According to r2SCAN shifted to the HSE06 gap, Gd2Te4O11 (space group C2/c) has an index of refraction at 589 nm for light polarized 46° from the c-axis of 2.01, a real part of the refractive index for E ∥ b at 589 nm of 2.15 and a refractive index n at 31° from [100] (λ = 589 nm) of 2.26. According to r2SCAN+U shifted to the HSE06 gap, Fe2O(PO4) (space group Pnma) has an index of refraction for a-polarized light (589 nm) of 2.41, a real part of the refractive index for E ∥ b at 589 nm of 2.19 and a refractive index nc at 589 nm of 1.97. At the r2SCAN+rVV10 shifted to the HSE06 gap level, K4Y3USe8 (space group R-3m) shows a no(589 nm) of 2.22 and a refractive index nc at 589 nm of 2.23. At the r2SCAN shifted to the HSE06 gap level, Sr6ScAl(BO3)6 (space group R-3) shows a no(589 nm) of 1.72 and a refractive index nc at 589 nm of 1.73. At the r2SCAN+rVV10 shifted to the HSE06 gap level, PH4Cl (space group P4/nmm) shows a no(589 nm) of 1.88 and a refractive index nc at 589 nm of 1.91. At the r2SCAN+U+rVV10 shifted to the HSE06 gap level, AgFe2Cl8 (space group C2/m) shows a refractive index n at 47° from [100] (λ = 589 nm) of 2.05, a real part of the refractive index for E ∥ b at 589 nm of 2.02 and an index of refraction at 589 nm for light polarized 38° from the c-axis of 2.37. According to r2SCAN+rVV10 shifted to the HSE06 gap, C12H17KO (space group P21) has a real part of the refractive index for E ∥ b at 589 nm of 1.64, a refractive index n at 23° from [100] (λ = 589 nm) of 1.71 and an index of refraction at 589 nm for light polarized 13° from the c-axis of 1.76. According to r2SCAN shifted to the HSE06 gap, NdTbCu2O2Se2 (space group P4mm) has a no(589 nm) of 2.82 and a refractive index nc at 589 nm of 2.67. According to r2SCAN shifted to the HSE06 gap, Rb2O2 (space group Cmce) has an index of refraction for a-polarized light (589 nm) of 1.59, a real part of the refractive index for E ∥ b at 589 nm of 1.69 and a refractive index nc at 589 nm of 1.64. At the r2SCAN+rVV10 shifted to the HSE06 gap level, In2Se5 (space group C2/m) shows a refractive index n at 61° from [100] (λ = 589 nm) of 2.94, an index of refraction at 589 nm for light polarized 28° from the c-axis of 4.00 and a real part of the refractive index for E ∥ b at 589 nm of 4.71. According to r2SCAN shifted to the HSE06 gap, ScP2O7 (space group P21) has a refractive index n at 8° from [100] (λ = 589 nm) of 1.50, a real part of the refractive index for E ∥ b at 589 nm of 1.28 and a refractive index at 589 nm for light polarized nearly perpendicular to the ab plane of 1.39. At the r2SCAN+U shifted to the HSE06 gap level, Ag2FeCrO4 (space group P-3m1) shows a no(589 nm) of 2.66 and a refractive index nc at 589 nm of 2.55. According to r2SCAN+U shifted to the HSE06 gap, CaMn(SeO4)2 (space group I-4m2) has a no(589 nm) of 1.77 and a refractive index nc at 589 nm of 1.86. At the r2SCAN shifted to the HSE06 gap+SOC level, BiInO3 (space group R3c) shows a no(589 nm) of 2.43 and a refractive index nc at 589 nm of 2.34. According to r2SCAN+U+rVV10 shifted to the HSE06 gap, K2TlMnCl8 (space group P-1) has a refractive index n at 27° from [100] (λ = 589 nm) of 1.79, an index of refraction at 589 nm for light polarized 51° from the c-axis of 1.99 and a refractive index at 589 nm for light polarized at 49° to b of 2.02. At the r2SCAN+rVV10 shifted to the HSE06 gap level, RbPdAsS4 (space group I4/mcm) shows a no(589 nm) of 2.08 and a refractive index nc at 589 nm of 2.62.